Crystal	Space group	Case	Functional	Remark	Result
Ga2Se2Te	I4_1md, tetragonal	point defect Cr_{Ga}, 1 in 16	MS-PBEl	-	total spin magnetic moment of the cell 3 μ_B; maximum spin magnetic moment on a single atom 3.109 μ_B
tetragonal dimagnesium titanate	-	point defect Sb_{Mg} (4-fold site), 1 in 8	GGA-PBEsol	-	total spin magnetic moment of the cell 1 μ_B; maximum spin magnetic moment on a single atom 0.366 μ_B
MnCsTe2	P-1, triclinic	point defect Li_{i}^0, 32-atom cell	N12	doubtful	total spin magnetic moment of the cell 0.334 μ_B; maximum spin magnetic moment on a single atom 3.743 μ_B
Sn2PbMgTe4	P2/m, monoclinic	point defect Bi_{Pb}, 1 in 4	N12	doubtful	total spin magnetic moment of the cell 0.064 μ_B; maximum spin magnetic moment on a single atom 0.014 μ_B
AgFeI4	I-4	Se substituting for I, 12.5% Se	GGA-PBEsol	not the ground state	total spin magnetic moment of the cell 8.959 μ_B; maximum spin magnetic moment on a single atom 3.433 μ_B
TaLa2N3O	Immm, orthorhombic	point defect V_{Ta}^0, 35-atom cell	optPBE-vdW	doubtful: the moment doesn't fit the electron count, so bands are partly filled on this k-mesh	total spin magnetic moment of the cell 2.068 μ_B; maximum spin magnetic moment on a single atom 0.392 μ_B
Ga2AlB3As6	Cm	neutral B interstitial, 48-atom cell	r2SCAN+D3(BJ)	-	total spin magnetic moment of the cell 0.997 μ_B; maximum spin magnetic moment on a single atom 0.180 μ_B
PtTiSi	Pnma, orthorhombic	point defect Li_{i}^0, 24-atom cell	r²SCAN	doubtful: the moment doesn't fit the electron count, so bands are partly filled on this k-mesh	total spin magnetic moment of the cell 0.756 μ_B; maximum spin magnetic moment on a single atom 0.309 μ_B
stannite-type copper cobalt germanium sulfide	-	point defect Cd_{Cu}, 1 in 8	r²SCAN	not the ground state	total spin magnetic moment of the cell 11 μ_B; maximum spin magnetic moment on a single atom 2.218 μ_B
HCuTlSeO5	P2_1/m, monoclinic	point defect Sn_{Tl}, 1 in 4	rVV10	not the ground state	total spin magnetic moment of the cell 3 μ_B; maximum spin magnetic moment on a single atom 0.579 μ_B
In3Ga4AlSb8	Cm	neutral Ga vacancy (site 1 of 4), 48-atom cell	mBEEF	doubtful	total spin magnetic moment of the cell 1.022 μ_B; maximum spin magnetic moment on a single atom 0.142 μ_B
Li2O	Fm-3m	H substituting for O, 1 in 16	GGA-PBEsol	doubtful: the moment doesn't fit the electron count, so bands are partly filled on this k-mesh	total spin magnetic moment of the cell 0.790 μ_B; maximum spin magnetic moment on a single atom 0.022 μ_B
HgSrO2	R-3m, rhombohedral	point defect V_{Sr}^0, 28-atom cell	PBEsol+D3(BJ)	-	total spin magnetic moment of the cell 2 μ_B; maximum spin magnetic moment on a single atom 0.197 μ_B
LaKSiSe4	P2_1, monoclinic	point defect Bi_{Si}, 1 in 4	r²SCAN	-	total spin magnetic moment of the cell 1 μ_B; maximum spin magnetic moment on a single atom 0.249 μ_B
fergusonite lanthanum orthoniobate	-	point defect Ir_{Nb}, 1 in 4	LDA	doubtful: the moment doesn't fit the electron count, so bands are partly filled on this k-mesh	total spin magnetic moment of the cell 1.368 μ_B; maximum spin magnetic moment on a single atom 0.713 μ_B
ordered Mg0.375Cd0.125Zn0.5S	Cm, monoclinic	point defect Sb_{Mg} (site 2 of 3), 1 in 6	r²SCAN	-	total spin magnetic moment of the cell 1 μ_B; maximum spin magnetic moment on a single atom 0.316 μ_B
TaMo2CrN2	P4mm	O substituting for N (next to 4 Cr, 1 Mo and 1 Ta), 1 in 8	HSE06	doubtful	total spin magnetic moment of the cell 9.891 μ_B; maximum spin magnetic moment on a single atom 3.017 μ_B
Sn2TiS2Se4	P-3m1, trigonal	point defect Sc_{Ti}, 1 in 4	rVV10	doubtful: the moment doesn't fit the electron count, so bands are partly filled on this k-mesh	total spin magnetic moment of the cell 0.555 μ_B; maximum spin magnetic moment on a single atom 0.050 μ_B
CsTiTe2	C2/c	neutral Cs interstitial, 32-atom cell	r2SCAN+D3(BJ)	-	total spin magnetic moment of the cell 9 μ_B; maximum spin magnetic moment on a single atom 1.148 μ_B
Bi2Se3	R-3c	Sn substituting for Bi, 1 in 12	GGA-PBEsol	doubtful: the moment doesn't fit the electron count, so bands are partly filled on this k-mesh	total spin magnetic moment of the cell 0.555 μ_B; maximum spin magnetic moment on a single atom 0.091 μ_B
WBaN3	P1, triclinic	point defect V_{Ba}^0 (site 1 of 2), 30-atom cell	r²SCAN	doubtful: the run may have ended in a false, metastable or unconverged electronic or spin state	total spin magnetic moment of the cell 0.000 μ_B
PdRb2H6	Fm-3m, cubic	point defect Sr_{Rb}, 1 in 8	GGA-PBEsol	doubtful	total spin magnetic moment of the cell 0.087 μ_B; maximum spin magnetic moment on a single atom 0.004 μ_B
γ-tungstia	-	point defect Mg_{W} (site 1 of 2), 1 in 8	vdW-DF2	doubtful: the moment doesn't fit the electron count, so bands are partly filled on this k-mesh	total spin magnetic moment of the cell 3.333 μ_B; maximum spin magnetic moment on a single atom 0.614 μ_B
Ba3Mn3Zn3Se8S	C2/m	close pair	LDA	not the ground state	total spin magnetic moment of the cell 30 μ_B; maximum spin magnetic moment on a single atom 4.565 μ_B
4H-stannic sulfide	-	point defect Cu_{Sn}, 1 in 8	rVV10	doubtful: the moment doesn't fit the electron count, so bands are partly filled on this k-mesh	total spin magnetic moment of the cell 0.814 μ_B; maximum spin magnetic moment on a single atom 0.169 μ_B
Mo3MgS4	P-1, triclinic	point defect Sc_{Mg}, 1 in 4	r²SCAN	-	total spin magnetic moment of the cell 1 μ_B; maximum spin magnetic moment on a single atom 0.311 μ_B
ordered Ga0.2Al0.8P0.4As0.6	I-4m2, tetragonal	point defect V_{As}^0 (site 2 of 2), 50-atom cell	r2SCAN+D3(BJ)	-	total spin magnetic moment of the cell 1 μ_B; maximum spin magnetic moment on a single atom 0.070 μ_B
KAuCl4 (potassium chloroaurate)	P2_1/c, monoclinic	point defect Co_{Au} (site 1 of 2), 1 in 4	r²SCAN	-	total spin magnetic moment of the cell 2 μ_B; maximum spin magnetic moment on a single atom 1.911 μ_B
tetragonal tin(II) oxide	-	point defect Fe_{Sn}, 1 in 16	HISS	-	total spin magnetic moment of the cell 4 μ_B; maximum spin magnetic moment on a single atom 3.543 μ_B
In2AsBi	I-42d	Cd substituting for In, 1 in 16	WC	doubtful	total spin magnetic moment of the cell 0.000 μ_B; maximum spin magnetic moment on a single atom 0.000 μ_B
InSc2YN4	Imma, orthorhombic	point defect Hg_{In}, 1 in 4	HLE16	-	total spin magnetic moment of the cell 1.004 μ_B; maximum spin magnetic moment on a single atom 0.173 μ_B
K2H2FeOF5	C2/c, monoclinic	point defect Sr_{K}, 1 in 8	GGA-PBEsol	-	total spin magnetic moment of the cell 19 μ_B; maximum spin magnetic moment on a single atom 3.916 μ_B